Computed values

Compound & Case & Theory & Remark & Result \\
\hline
unsupported (101̄0) slab of corundum-type α-Al₂O₃ (space group R3̄c) containing 12 cation layers & indices referred to a 4.8 × 4.8 × 13.0 Å cell, 2 O adsorbed as peroxide per 62 Å² surface cell on each side & r2SCAN+rVV10 & not checked against measurements & effective coordination number in cation layer 1 (counted from the surface, mean of both faces) 4.1; effective coordination number in cation layer 2 (counted from the surface, mean of both faces) 5.3; effective coordination number in cation layer 3 (counted from the surface, mean of both faces) 5.7; effective coordination number in cation layer 4 (counted from the surface, mean of both faces) 5.8; effective coordination number in cation layer 5 (counted from the surface, mean of both faces) 5.8; effective coordination number in cation layer 6 (counted from the surface, mean of both faces) 5.8 \\
bare (0001) face of ruthenium & RuO4 adsorbed on a full inhibitor layer of benzotriazole (bound by benzotriazole → C6H5N3*; 1.9 per nm²), less one molecule per cell,, 1.57 nm² surface unit cell & transition-state theory on r2SCAN+rVV10 & not checked against measurements; with estimated vibrations & Arrhenius activation energy of molecular desorption (250 °C) 4.43 eV; log10 of the prefactor of molecular desorption in s⁻¹ (250 °C) 17.7; log10 of the rate constant of molecular desorption in s⁻¹ (150 °C) -35.1; log10 of the rate constant of molecular desorption in s⁻¹ (250 °C) -25.0; log10 of the rate constant of molecular desorption in s⁻¹ (350 °C) -18.2 \\
amorphous Ga-Zn oxide (Ga:Zn = 1:2) & O atom (bonded to 1 Ga and 2 Zn; 1.73 Å from the defect) at interstitial H (charge +1; as a hydroxyl; nearest metals Ga at 2.4 Å, Zn at 2.4 Å, Zn at 2.4 Å, Zn at 2.7 Å and Zn at 2.9 Å) & LAK on r2SCAN geometries & such values missed their lab check; a learned potential made the glass; includes a lasting rearrangement of the glass & quadrupole coupling C_Q of ¹⁷O 3.43 MHz \\
gaseous InCl2(NiPr2) & name: dichloro(diisopropylamido)indium & binary-encounter-Bethe (BEB) theory on Hartree-Fock orbitals with an ωB97M-V threshold & not checked against measurements & peak total electron-impact ionization cross section 26.9 Å²; electron energy at the peak of the ionization cross section 76 eV \\
van der Waals stack of 4 MoSe₂ monolayers arranged as AbA/BcB/CbC/BaB & sites labeled bottom to top, uppercase for anions and lowercase for cations & HSE06 on r2SCAN+rVV10 geometries & not checked against measurements & share of the conduction band minimum on layer 1 from the bottom 18 %; share of the conduction band minimum on layer 2 from the bottom 38 %; share of the conduction band minimum on layer 3 from the bottom 34 %; share of the conduction band minimum on layer 4 from the bottom 9 % \\
non-crystalline HfF₄ & reaction Hf(hfac)2* + F* + Hhfac(g) → Hf(hfac)3* + HF(g) at a top Hf atom (originally bonded to 6 F), surface unit cell of 1.39 nm² & rev-vdW-DF2//r2SCAN+rVV10 & not checked against measurements; a state may be metastable; crowded by its periodic images; includes a rearrangement of the surface; one site of one small amorphous model & reaction energy of the ligand's uptake 0.84 eV \\
amorphous Ga₂O₃ (a-Ga₂O₃) & O atom (of a hydroxyl; neighbours Ga at 2.00 Å (which has 6 O), Ga at 2.00 Å (5 O), Ga at 2.32 Å (5 O); H at 1.006 Å; 1.01 Å from the defect) at interstitial H (charge +1; as a hydroxyl; nearest metals Ga at 2.4 Å, Ga at 2.5 Å, Ga at 2.6 Å, Ga at 2.6 Å and Ga at 2.7 Å), 1 eV smearing, energy calibration from the experimental ZnO peak position & LAK with a full core hole on r2SCAN geometries & such values missed their lab check; a learned potential made the glass & onset of the O K-edge absorption (where the cross-section reaches 0.25 Mb) 534.00 eV; centroid of the O K-edge absorption (over 528 to 548 eV) 539.88 eV; peak energy of the O K-edge absorption (1st of 2 peaks) 535.3 eV; peak energy of the O K-edge absorption (2nd of 2 peaks) 539.0 eV \\
bare NiSi(010), in the setting Pnma, whose b is the shortest axis & surface Ni atom (bonded to 4 Si, and to Cl of the adsorbate; 0.2 Å above the adsorbate-free surface's top heavy atom; one of 2 alike) beside reacted MoOCl4 (split into Cl3MoO (on Ni and Si) and Cl (on Si)), coverage 0.89 per nm² & RPBE ΔSCF on r2SCAN+rVV10 geometries & its lab check passed, but had no case like this; the thin slab distorts; the surface is metastable, as it has a lower form; its calibration, in a metal, may not carry over; other products may be lower & core-level Ni 2p3/2 binding energy (from the Fermi level, calibrated to one measured line) 852.80 eV \\
atomic In incorporated interstitially in silicon-rich a-SiN:H ([H] = 13 at.%) & charge q = +1, average of all cells & HSE06 on r2SCAN geometries & not checked against measurements; the glass is a bond-switching model; an electronic state is unsure; a lower path may be missing & barrier to migrate 10 Å from its lowest site 3.33 eV \\
Σ73 (981)[-111] symmetric tilt grain boundary in bcc W & - & PBEsol & the same calculation in r2SCAN missed its lab check & grain boundary energy 1.881 J/m² \\
a-InGaZnO₄ at a low density of 5.53 g/cm³ & Zn atom (neighbours O at 1.99, 1.99 and 2.03 Å; H at 1.76 Å; nearest metal Ga at 2.89 Å; 1.76 Å from the defect) at an O vacancy holding one H (charge +1; as H on metal; the missing O was bonded to 3 In and 1 Zn; nearest metals In at 1.8 Å, In at 2.5 Å, In at 2.8 Å, In at 2.9 Å and Zn at 3.0 Å) & r²SCAN & such values missed their lab check; a learned potential made the glass & quadrupole coupling C_Q of ⁶⁷Zn 26.5 MHz; field-gradient asymmetry η 0.51 \\
Si dangling bond backed by two Si and one Ge near the interface of the HfO₂/SiO₂ stack on Si₀.₅Ge₀.₅(001) strained to Si & 0.6 Å into the Si0.5Ge0.5 from interface 4, the lower (001) face of Si0.5Ge0.5 against SiO2, total charge 0, reaction: Si• + H2 → Si-H + H & HISS & one path at one site in one model; the released atom ends up bonded, not free; the products have a lower arrangement; the same calculation in HSE06 missed its lab check & reaction energy (final less initial state) 0.30 eV \\
*C₂H₅ + *O → *C₂H₄ + *OH on Rh(211) & - & optB88-vdW//rev-vdW-DF2 & the same calculation in rev-vdW-DF2 missed its lab check & activation barrier from the separately adsorbed reactants 1.23 eV \\
aqueous-phase [CrCl(OH)(H₂O)₄]+ & octahedral, spin multiplicity 4 & ωB97M-V/SMD//B3LYP-D4 with no outer waters & - & Wiberg bond order from Cr to Cl 0.58; Wiberg bond order from Cr to hydroxide 0.69; lowest Wiberg bond order from Cr to water 0.24; highest Wiberg bond order from Cr to water 0.32 \\
cubic diamond (C) & defect pair of interstitial hydrogen and a carbon self-interstitial, charge 0, spin 1/2, about Cs symmetry, nucleus: C with 4 C at 1.44 to 1.58 Å, 2.23 Å from the atom with the most spin, mean of 2 alike & HSE06 & - & principal ¹³C hyperfine value (smallest in size) 55.8 MHz; principal ¹³C hyperfine value (middle in size) 57.1 MHz; principal ¹³C hyperfine value (largest in size) 74.2 MHz; core-polarization part of the isotropic ¹³C hyperfine coupling -4.62 MHz \\
non-crystalline Si₃N₄ & one Kr atom, at the bottleneck of one cell, in a ring of 5 Si and 5 N atoms, centered 1.85 Å from the nearest atom of the unperturbed glass, shortest contact Kr–Si 2.23 Å & transition-state theory on r2SCAN+rVV10 & not checked against measurements; a learned potential made the glass; bonds of the glass change; a lower path may be missing; uncertain by an order of magnitude or more; a real film may be far more permeable & log10 of the permeability in mol/(m s Pa) (that cell's, dilute gas, 25 °C) -194.3; log10 of the permeability in mol/(m s Pa) (that cell's, dilute gas, 200 °C) -127.8; log10 of the permeability in mol/(m s Pa) (that cell's, dilute gas, 400 °C) -94.1; log10 of the permeability in mol/(m s Pa) (that cell's, dilute gas, 900 °C) -60.1 \\